At the r²SCAN+rVV10 level, a rearranged form of bare β-Si3N4(0001), after replacing 2 N by 3 O at 2.7 places per nm² (1.50 nm² cell) (remark: a rebuilt layer, which a real surface needn't reach) shows a back-bond scission count per cell of 3. According to r²SCAN+rVV10, Si(100)-(2×1), with one H on each dimer atom, after adsorbing 2.5 HCl per nm² (1.18 nm² cell) (remark: a rebuilt layer, which a real surface needn't reach) has a back-bond scission count per cell of 4.